Calculations on Ta5Mo4Cr (space group P4/mmm, no. 123) with r2SCAN yield a dip position in the reflection spectrum of 530 nm and a reflectivity at the dip of 49 %.
Calculations on CoRhAl2 (space group P4/mmm, no. 123) with r2SCAN yield a magnetization M of 0.00 Bohr magnetons per atom.
With r2SCAN, we obtain for NiPd12Cu3 (space group P4/mmm, no. 123) a magnetization M of 0.20 Bohr magnetons per atom.
Calculations on C8H14K2O12 (space group P21/c, no. 14) with r2SCAN+rVV10 yield an E_above_hull of 100 meV per atom, a cohesive energy of 4.61 eV/atom and a mass per unit volume of 1.84 g/cm³.